First-principles data

According to PBEsol, Ag10InSn (C2/m) has a V/N of 17.5 Å³ per atom.
At the OFR2 level, Ba2CaAl (P4mm) shows a V/N of 42.1 Å³ per atom.
At the r2SCAN+rVV10 level, CoRh3Se8 (R-3m) shows an average DOS within approximately ±0.4 eV of the Fermi level of 0.649 states/eV per atom, an elastic stiffness constant C11 of 103.7 GPa, an elastic stiffness constant C12 of 63.38 GPa, an elastic stiffness constant C13 of 29.07 GPa, an elastic stiffness constant C33 of 70.15 GPa and an elastic stiffness constant C44 of 0.24 GPa.
At the MS-B86bl level, LaYPt2 (Amm2) shows a V/N of 23.5 Å³ per atom.